Formula & System & Method & Remark & Result \\
\hline
a bilayer of ZrSSe (S-Zr-Se from the bottom) with its upper layer shifted 1/6 of the cell's long diagonal from AbC CbA stacking & sites lettered from the bottom, anions in capitals, AbC AcB is at 1/3 & r2SCAN+rVV10 & not checked against measurements & energy difference relative to the AbC AcB stacking configuration 38.00 meV per unit cell; spacing of the atomic planes bounding the van der Waals gap 3.409 angstrom; electrostatic potential difference (vacuum above minus vacuum below) -138.2 mV \\
bilayer van der Waals heterostructure of CdCl$_2$ on SnSe$_2$ in the antiparallel AbC BaC configuration & bottom-up stacking notation, uppercase anions, strained into a commensurate 1×1 cell & r2SCAN+rVV10 & not checked against measurements & energy difference relative to the AbC AcB stacking configuration 1.50 meV per unit cell; spacing of the atomic planes bounding the van der Waals gap 3.130 angstrom; electrostatic potential difference (vacuum above minus vacuum below) 71.7 mV; rigid-layer shear (C) mode frequency 14.7 cm⁻¹; rigid-layer LBM frequency 28.4 cm⁻¹; areal density of electrons transferred from the bottom to the top layer -1.90 ×10¹² cm⁻² \\
SnS$_2$ monolayer capped by PtSSe (Se-Pt-S from the bottom), with the cap layer shifted 5/6 of the long in-plane cell diagonal from AbC CbA stacking & sites lettered from the bottom, anions upper-case, strained to a shared lattice, AbC AcB at 1/3 & r2SCAN+rVV10 & not checked against measurements & energy difference relative to the AbC AcB stacking configuration 51.28 meV per unit cell; spacing of the atomic planes bounding the van der Waals gap 3.528 angstrom; electrostatic potential difference (vacuum above minus vacuum below) -788.4 mV \\
180°-rotated stack of CdI$_2$-type monolayer ZnBr$_2$ on monolayer PtSe$_2$ with AbC BaC registry & bottom-up stacking notation, uppercase anions, strained into a commensurate 1×1 cell & DFT-LDA & not checked against measurements & energy difference relative to the AbC AcB stacking configuration -5.16 meV per unit cell; spacing of the atomic planes bounding the van der Waals gap 3.055 angstrom; electrostatic potential difference (vacuum above minus vacuum below) 167.8 mV; rigid-layer shear (C) mode frequency 14.4 cm⁻¹; rigid-layer LBM frequency 27.5 cm⁻¹ \\
an antiparallel bilayer of CdI2-type CaCl2 with its upper layer shifted 5/12 of the cell's long diagonal from AbC CbA stacking & sites lettered from the bottom, anions in capitals, AbC AcB is at 1/3 & r2SCAN+rVV10 & not checked against measurements & energy difference relative to the AbC AcB stacking configuration 10.08 meV per unit cell; spacing of the atomic planes bounding the van der Waals gap 3.025 angstrom; electrostatic potential difference (vacuum above minus vacuum below) -42.6 mV \\
antiparallel bilayer of CdI2-type ZnBr2 on SnS2 with its upper layer shifted 5/12 of the cell's long diagonal from AbC CbA stacking & sites lettered from the bottom, anions upper-case, strained to a shared lattice, AbC AcB at 1/3 & r2SCAN+rVV10 & not checked against measurements & energy difference relative to the AbC AcB stacking configuration 7.36 meV per unit cell; spacing of the atomic planes bounding the van der Waals gap 3.263 angstrom; electrostatic potential difference (vacuum above minus vacuum below) 89.1 mV \\
AbC BaC-stacked HfSSe on HfS$_2$, with HfSSe ordered S-Hf-Se from the bottom & bottom-up stacking notation, uppercase anions, strained into a commensurate 1×1 cell & DFT-LDA & not checked against measurements & energy difference relative to the AbC AcB stacking configuration -2.15 meV per unit cell; spacing of the atomic planes bounding the van der Waals gap 2.893 angstrom; electrostatic potential difference (vacuum above minus vacuum below) -80.5 mV; rigid-layer shear (C) mode frequency 12.6 cm⁻¹; rigid-layer LBM frequency 31.4 cm⁻¹ \\
a bilayer of HfSSe (Se-Hf-S from the bottom) on HfSe2 in AbC BaC stacking & sites lettered from the bottom, anions in capitals, strained to a common lattice & rev-vdW-DF2 & not checked against measurements; sensitive to the choice of valence shells & energy difference relative to the AbC AcB stacking configuration 2.27 meV per unit cell; spacing of the atomic planes bounding the van der Waals gap 3.117 angstrom \\